Simulation summary

With HSE06+D3(BJ), we obtain for gamma-SeO₂ (-3% (001) biaxial strain) a calculated smallest direct gap of 5.460 eV.

Calculations on BaCu₂TiS₄ (I222, orthorhombic) with sX-LDA yield a calculated smallest direct gap of 1.880 eV and a hole mass (harmonic mean over directions) of 0.529 m_e.

Calculations on SnGe11 (C222) (-1.5% biaxial strain in the (010) plane, other dimensions held) with HSE06 hybrid DFT yield a calculated smallest direct gap of 0.626 eV.

Calculations on SiF₄ (C2/c, monoclinic) with LC-ωPBE yield a calculated smallest direct gap of 16.17 eV.

With HSE06+D3, we obtain for CO₂-III a calculated smallest direct gap of 8.760 eV and a hole mass (harmonic mean over directions) of 2.992 m_e.

With HISS, we obtain for thiourea (CH₄N₂S) phase VI (P = 6 GPa) a calculated smallest direct gap of 4.551 eV and a hole mass (harmonic mean over directions) of 1.284 m_e.

Calculations on Ag2GeTe3 (Cmc21) with SCAN0 yield a calculated smallest direct gap of 1.417 eV.

Calculations on In2Al5P3As4 (R3m) (at 4 GPa) with M06-2X yield a calculated smallest direct gap of 4.352 eV.

Calculations on P2-NaCoO₂ (P6₃/mmc, hexagonal) (under +1.5% shear between [11̄00] and [0001]) with HSE06 hybrid DFT yield a calculated smallest direct gap of 4.156 eV, an energy relative to the unstrained cell of 0.426 meV/atom and a shear stress of 0.942 GPa.

With sX-LDA, we obtain for Sc₂H₂ClBr₃ (P3m1, trigonal) a calculated smallest direct gap of 3.666 eV.

With HSE06 hybrid DFT, we obtain for Zn3HgSe4 (Cm) a calculated smallest direct gap of 1.464 eV.

With vdW-DF-cx, we obtain for C₈H₂Cl₄O₄ (C2/m, monoclinic) a calculated smallest direct gap of 3.513 eV.

Calculations on NaC9H7O7 (P-1) with HSE06 hybrid DFT yield a calculated smallest direct gap of 4.473 eV.

With SCAN, we obtain for Ag₄TeO₅ (I4/m, tetragonal) (remark: doubtful: the gap is so narrow that the bands may be crossed or inverted) a calculated smallest direct gap of 0.223 eV.

With revM06, we obtain for C5H8S3 (C2/c) a calculated smallest direct gap of 5.086 eV.

Calculations on SnC (R3m) with HSE06 hybrid DFT yield a calculated smallest direct gap of 1.643 eV.